Within PW91, a (11-20)-oriented wurtzite InN surface (thickness t = 7.2 Å) is found to have an ionization energy of 5.43 eV.